Q: What does PBEsol give for O substituting for C (next to 2 Hf and 4 Ta) in HfTaC2 in P4/mmm (1 in 16)?
A: The mean density of states in a window of roughly ±0.4 eV centred on EF is 0.257 states/eV per atom.

Q: What does TPSS give for cubic Cu₄PtY in F4̄3m, cubic?
A: The mean density of states in a window of roughly ±0.4 eV centred on EF is 0.481 states/eV per atom.

Q: What does rSCAN give for tetragonal Ni₃Pd₃FeV in P4̄m2, tetragonal?
A: The mean density of states in a window of roughly ±0.4 eV centred on EF is 0.714 states/eV per atom, the spin polarization P close to the Fermi level is -12.22 % and the maximum atom-resolved spin moment is 3.351 μ_B.

Q: What does PBEsol give for a neutral vacant silicon site (site 2 of 3) in trigonal GeSi₃C₃Sn in P3m1, trigonal (32-atom cell)?
A: The mean density of states in a window of roughly ±0.4 eV centred on EF is 0.127 states/eV per atom.